hexagonal Hf₅GaSb₃ [P6₃/mcm], Ge_Ga defect, 1 in 4
functional: r²SCAN
substitution energy: -0.18 eV

trigonal Au₃In₄Sn₂ [P3̄m1], neutral Au_Sn defect, 36-atom cell
functional: PBEsol
density of states within about 0.4 eV of the Fermi energy: 0.355 states/eV per atom

rhombohedral V₃Mo₃Si₂ [R32], (101̄0) slab, 7.8 Å film
functional: PBEsol
density of states within about 0.2 eV of the Fermi energy: 0.945 states/eV per atom

hexagonal BaBr2 [P-62m], (10-10) surface, 7.3 Å film
functional: PBEsol
theoretical direct band gap: 4.543 eV

CaRh2B2 [Fddd], neutral B vacancy, 30-atom cell, from the pure elements
functional: r²SCAN
defect formation energy: 1.74 eV

trigonal ScRu₃Sn₂ [P3̄m1], neutral Sc_Sn defect (site 1 of 3), 36-atom cell, from the pure elements
functional: PBEsol
defect formation energy: 0.23 eV

cubic PdSbF₆ [Fm3̄m]
functional: PBEsol
density of states within about 0.4 eV of the Fermi energy: 0.372 states/eV per atom

orthorhombic MgNi₂O₅ [C222₁]
functional: HLE16
maximum site-projected spin moment: 0.916 Bohr magnetons

monoclinic Ta₅NbC₃Se₆ [Cm]
functional: r2SCAN+D3(BJ)-ATM
density of states within about 0.4 eV of the Fermi energy: 0.220 states/eV per atom
energy of mixing ΔE_mix (reference states: Nb₂CSe₂ and Ta₂CSe₂, both in space group R3̄m): -1.862 meV/atom

orthorhombic Ni₁₀Si₂Se₃S [Amm2]
functional: SevenNet-0 (machine-learned potential)
remark: doubtful: it includes the strain energy of another functional's geometry
formation energy from the elements: -0.39 eV/atom

tetragonal Pd₅HgAs [P4/mmm], neutral Hg_Pd defect (11-fold site), 28-atom cell
functional: HSE06
density of states within about 0.4 eV of the Fermi energy: 0.212 states/eV per atom

monoclinic VP₂O₇ [P2₁], Nb_V defect, 1 in 4
functional: HSEsol
theoretical energy separation between the highest filled and lowest empty states: 1.512 eV
total magnetization of the cell: 4 Bohr magnetons
maximum site-projected spin moment: 1.641 Bohr magnetons

monoclinic Al₆P₄AsSb [Pm], neutral V_P defect (site 2 of 4), 48-atom cell
functional: LDA
total magnetization of the cell: 0.990 Bohr magnetons
maximum site-projected spin moment: 0.055 Bohr magnetons

tetragonal Mn₂Ga₅ [P4/mbm], (100) slab, 13.0 Å film
functional: PBEsol
vacuum work function: 4.25 eV

monoclinic In₂PAs [Cm], Se_P defect (site 1 of 4), 1 in 8
functional: MACE-MPA-0 (machine-learned potential)
substitution energy: -0.30 eV

K2NiF4-type Ca₂SiO₄
functional: HSE06
theoretical band gap Eg: 6.15 eV

η-UO₃, P_O defect (site 1 of 3), 1 in 24
functional: PBEsol
unit-cell parameter a: 5.228 Å
lattice parameter b: 5.474 Å
cell parameter along the c axis: 7.548 Å
⟨dNN⟩ at the dopant site: 1.626 Å
relative change in volume per atom: 2.375 %

hexagonal Nb₂Co₃Al [P6₃/mmc]
functional: BEEF-vdW
density of states within about 0.4 eV of the Fermi energy: 1.331 states/eV per atom

cubic ZrRuIrAl [F4̄3m], (110) slab, 6.6 Å film
functional: HSEsol
theoretical band gap Eg: 0.00 eV

tetragonal Ta₄AlSi [I422], (100) slab, 6.2 Å film
functional: r2SCAN+SOC
density of states within about 0.2 eV of the Fermi energy: 1.114 states/eV per atom

orthorhombic MnGeN₂ [Pna2₁], Sb_Ge defect, 1 in 8
functional: HSE06
total magnetization of the cell: 1 Bohr magnetons
maximum site-projected spin moment: 4.199 Bohr magnetons

monoclinic SbAs₃Te₆ [P2₁/m], Pb_Sb defect, 1 in 4
functional: r2SCAN+rVV10
theoretical largest spacing between adjacent energy levels near the Fermi level: 0.518 eV
theoretical energy separation between the highest filled and lowest empty states: 0.000 eV

rhombohedral Nb₃W₄ [R3̄m], (0001) slab, 12.9 Å film
functional: WC
vacuum work function: 3.20 eV

tetragonal Y₅AgCu₂ [I4/mcm], neutral V_Y defect (12-fold site), 32-atom cell
functional: PBEsol
density of states within about 0.4 eV of the Fermi energy: 1.198 states/eV per atom

cubic BaSrHfZrO₆ [F4̄3m]
functional: PBEsol
theoretical density: 6.910 g/cc
average nearest-neighbor distance: 2.236 Å
unit-cell parameter a: 8.280 Å
average distance from Ba to its 12 nearest neighbors: 2.928 Å
average distance from Sr to its 12 nearest neighbors: 2.928 Å

orthorhombic SrCaPd₂P₂ [Pmm2]
functional: PBEsol
transverse acoustic velocity vT in polycrystalline form: 2.522 km/s
Debye temperature from elastic constants: 307.6 K

tetragonal Sc₄Zr₅ [I4/mmm], (101) slab, 8.1 Å film
functional: PBEsol
density of states within about 0.2 eV of the Fermi energy: 1.385 states/eV per atom

Pb2CdSnTe4 [P4mm]
functional: PET-OMAD-S (machine-learned potential)
formation energy from the elements: -0.31 eV/atom

orthorhombic Cd₃Zn₂SeTe₄ [Imm2], (010) slab, 8.8 Å film
functional: HISS
IP: 5.99 eV

orthorhombic Zr₃Pt₃ZnGa₂ [Amm2]
functional: r²SCAN
theoretical density: 11.20 g/cc
average nearest-neighbor distance: 2.684 Å
unit-cell parameter a: 3.556 Å
lattice parameter b: 12.39 Å
cell parameter along the c axis: 7.162 Å
average distance from Ga to its 4 nearest neighbors: 2.621 Å

SrMgPt2Zn [I-4m2], neutral Zn-on-Mg antisite, 25-atom cell
functional: HSE06
density of states within about 0.4 eV of the Fermi energy: 0.286 states/eV per atom

rhombohedral Mg₅Ta₃N₈ [R3̄m], neutral Oᵢ defect, 32-atom cell, from the pure elements
functional: r²SCAN
defect formation energy: 1.16 eV